{"formula": "a-InGaZnO4 (low density, 5.53 g/cc)", "case": "Zn atom (bonded to 4 O; 2.35 Å from the defect) at interstitial H (charge -1; as a hydroxyl; nearest metals Ga at 2.3 Å, Zn at 2.4 Å, Zn at 2.7 Å, Ga at 2.8 Å and In at 2.9 Å)", "xc": "HSE06 on r2SCAN geometries", "remark": "such values missed their lab check; a learned potential made the glass; metals trap two of the electrons, and in HSE06 such forms are almost never as stable as charge +1", "zinc-67 quadrupolar coupling C_Q [MHz]": -11.8}